Computed values

We ran LDA on Hg3Zn2Te5 (I-4m2) and found that its incompressibility is 49 GPa.